Task: estimate the r2SCAN+rVV10 result for one H2O molecule in densified glassy SiO2 (most stable site in a single supercell, center 2.74 Å from the nearest unperturbed host atom, shortest guest–host distance d(H–O) = 2.10 Å, static) (remark: the glass is a bond-switching model).
Answer: net Bader charge on the molecule 0.00 e, max. bond length (molecule) 0.969 Å, displacement of the most displaced atom of the amorphous host 0.13 Å and deformation energy of the glass 0.07 eV

Q: What does r2SCAN+rVV10 give for the etch step (*NH)2(*O)SiF + HF(g) + H2O(g) → (*NH)(*O)SiF2 + *NH2 + H2O(g) (HF breaking the Si-N back bond, with H2O as the proton's relay) on Si2N2O (amorphous, surface groups per nm²: 1.7 NH2, 3.4 OH, 3.4 NH) (at the Si initially coordinated to one F (1.59 Å), one O (1.64 Å) and two N (1.69, 1.71 Å), cleavage of its 1.71 Å bond, 1.18 nm² surface cell) (remark: this method missed its lab check on barriers; its edge-sharing tetrahedra may be unusually reactive; one patch of a glass that a learned potential made; one site of one small amorphous model; the surface is metastable, as it has a lower form)?
A: The activation energy from the adsorbed state is 0.78 eV, the ΔE‡ measured from the separated reactants is -0.47 eV and the reverse activation energy relative to the adsorbed products is 1.46 eV.